First-principles data

[DFT-r2SCAN] monoclinic barium pyrophosphate in C2/m, monoclinic: average distance from the Ba site to its 6 nearest neighbors = 2.680 angstrom
[DFT-PBEsol] monoclinic BaTeF6 in C2/m, monoclinic: average distance from the Ba site to its 6 nearest neighbors = 2.578 angstrom
[DFT-HSE06] monoclinic dibarium trisilicate in C2/m, monoclinic: average distance from the Ba site to its 6 nearest neighbors = 2.742 angstrom
[DFT-r2SCAN] monoclinic Ba2IrO4 (barium iridium oxide) in P2/m, monoclinic: average distance from the Ba site to its 6 nearest neighbors = 2.656 angstrom